Compound	Symmetry	System	Theory	Result
Cd3SbI3	Pm-3m	-	PET-OMat-S (machine-learned potential)	vL (polycrystal) 2.930 km/s; transverse acoustic velocity vT in polycrystalline form 1.572 km/s; Debye temperature from elastic constants 161.4 K
CaAuCd3	I4mm	-	SOGGA	formation energy -0.30 eV/atom
B5PAs2Sb2	I-4m2	-	HSE06	me* 0.38 m₀
Ca3ScNSb2	#71	uniaxial strain ε = -0.5% along [010]	MACE-MPA-0 (machine-learned potential)	strain energy per atom 0.176 meV per atom; longitudinal stress in uniaxial tension (+) or compression (−) -0.459 GPa